Calculated properties

binary-encounter-Bethe (BEB) theory on G0W0 levels//ωB97X-D3(BJ) predicts that gaseous TeH(iPr) (name: hydrido(isopropyl)tellurium) (remark: this method missed its lab check) has a maximum total ionisation cross section by electron impact of 15.0 Å².

binary-encounter-Bethe (BEB) theory on Hartree-Fock orbitals with an ωB97M-V threshold gives gaseous BCl3(OH2) (name: aquatrichloroboron) (remark: this method missed its lab check) a maximum total ionisation cross section by electron impact of 13.2 Å².

binary-encounter-Bethe (BEB) theory on G0W0 levels//ωB97X-D3(BJ) gives gaseous WOF4 (name: tetrafluorooxotungsten) (remark: not checked against measurements) a maximum total ionisation cross section by electron impact of 9.81 Å² and a peak position of the electron-impact ionization cross section of 114 eV.

binary-encounter-Bethe (BEB) theory on G0W0 levels//ωB97X-D3(BJ) gives gaseous ReO2Cl2 (name: dichlorodioxorhenium) (remark: not checked against measurements) a maximum total ionisation cross section by electron impact of 13.8 Å² and a peak position of the electron-impact ionization cross section of 81 eV.